At the r2SCAN level, La₃RhAg₂In₃ (P-62m) shows a density of states within about 0.2 eV of the Fermi level of 0.896 states/eV per atom.
At the r2SCAN level, the (10-10) surface of Nb₂GaN (P6₃/mmc) (10.8 Å film) shows a density of states within about 0.2 eV of the Fermi level of 0.497 states/eV per atom.
At the PBEsol level, TiVW (P4/nmm) shows a density of states within about 0.2 eV of the Fermi level of 1.467 states/eV per atom, a shear modulus (Hill average) of 41.11 GPa, a Young's modulus (Hill average) of 114.7 GPa, an elastic constant C11 of 295.8 GPa, an elastic constant C12 of 126.7 GPa and an elastic constant C13 of 135.7 GPa.
According to HSE06, the (100) surface of CoPd₃Ni₄ (I4/mmm) (3.7 Å film) (remark: doubtful: the cells may be in different spin or electronic states, so their differences needn't come from the stated change) has a density of states within about 0.2 eV of the Fermi level of 0.286 states/eV per atom, a spin polarisation near the Fermi level of 26.00 % and a largest spin moment on one atom of 2.341 μB.
According to HSE06, the (100) surface of SrNi₄P₂ (Cmmm) (9.7 Å film) has a density of states within about 0.2 eV of the Fermi level of 0.372 states/eV per atom.
According to rev-vdW-DF2, the (110) surface of BaSc₄Al₅ (P4/mmm) (9.8 Å film) has a density of states within about 0.2 eV of the Fermi level of 0.712 states/eV per atom.
According to HSE06, the (11-20) surface of TaMo₃C₂N₂ (P-6m2) (7.2 Å film) has a density of states within about 0.2 eV of the Fermi level of 0.312 states/eV per atom.
At the r2SCAN level, the (110) surface of Hf₂NbCN₂ (I4mm) (6.7 Å film) shows a density of states within about 0.2 eV of the Fermi level of 0.273 states/eV per atom.
At the PBEsol level, a (110)-oriented film of LaCu₂ (about 13 Å thick, with Ag for the outermost Cu) shows a density of states within about 0.2 eV of the Fermi level of 0.690 states/eV per atom.
At the HSE06 level, the (11-20) surface of Zr₄ZnGaC₂ (P-6m2) (6.6 Å film) shows a density of states within about 0.2 eV of the Fermi level of 0.538 states/eV per atom.
At the HSE06 level, a (001)-oriented film of Ru₂Co₃ (about 13 Å thick ({110} on the underlying cubic axes)) shows a density of states within about 0.2 eV of the Fermi level of 0.430 states/eV per atom, a spin polarisation near the Fermi level of -22.32 % and a largest spin moment on one atom of 2.237 μB.
At the PBEsol level, La₃P₂S (P-3m1) shows a density of states within about 0.2 eV of the Fermi level of 0.307 states/eV per atom, a shear modulus (Hill average) of 46.64 GPa, a Young's modulus (Hill average) of 117.5 GPa, an elastic constant C11 of 141.9 GPa, an elastic constant C12 of 44.36 GPa and an elastic constant C13 of 60.63 GPa.
According to PBEsol, Hf₂NbGe (P4/mmm) has a density of states within about 0.2 eV of the Fermi level of 0.736 states/eV per atom, a mean Fermi velocity of 3.542 10⁵ m/s, a shear modulus (Hill average) of 54.75 GPa, a Young's modulus (Hill average) of 145.5 GPa, an elastic constant C11 of 189.4 GPa and an elastic constant C12 of 142.7 GPa.
According to HSE03, a (110)-oriented film of Pd₂AuZn (about 9 Å thick, with Cu for the outermost Au) has a density of states within about 0.2 eV of the Fermi level of 0.201 states/eV per atom.
At the r2SCAN level, the (001) surface of Nb₆Mo₅Co (Immm) (13.5 Å film) shows a density of states within about 0.2 eV of the Fermi level of 0.830 states/eV per atom.
At the r²SCAN+SOC level, the (100) surface of Rh₂ZnIn₂ (P4/mbm) (13.0 Å film) shows a density of states within about 0.2 eV of the Fermi level of 0.447 states/eV per atom.
At the vdW-DF-cx level, the (110) surface of MoPt₅Cu₄ (P4/mmm) (3.9 Å film) shows a density of states within about 0.2 eV of the Fermi level of 1.069 states/eV per atom.
At the HSE06 level, the (10-10) surface of UHg₂ (P6/mmm) (13.2 Å film) shows a density of states within about 0.2 eV of the Fermi level of 0.455 states/eV per atom, a spin polarisation near the Fermi level of 1.08 % and a largest spin moment on one atom of 2.818 μB.
At the r²SCAN+SOC level, AuZnGe (F-43m) shows a density of states within about 0.2 eV of the Fermi level of 0.278 states/eV per atom and a mean Fermi velocity of 10.66 10⁵ m/s.
At the r2SCAN level, the (100) surface of SrZn₂AlSi (I4mm) (10.6 Å film) shows a density of states within about 0.2 eV of the Fermi level of 0.278 states/eV per atom.
According to HISS, a (0001) film of Mn3Fe (about 12 Å thick ({0001} on the underlying hexagonal axes)) has a density of states within about 0.2 eV of the Fermi level of 0.461 states/eV per atom.
According to SG4, the (110) surface of ZrTaC (C2/m) (6.1 Å film) has a density of states within about 0.2 eV of the Fermi level of 0.961 states/eV per atom.
At the PBEsol level, the (11-20) surface of Ni2AuSn4 (R-3m) (8.4 Å film) shows a density of states within about 0.2 eV of the Fermi level of 0.625 states/eV per atom.
According to r2SCAN, the (10-10) surface of Ta₂Ni₃Al (P6₃/mmc) (4.2 Å film) has a density of states within about 0.2 eV of the Fermi level of 1.021 states/eV per atom.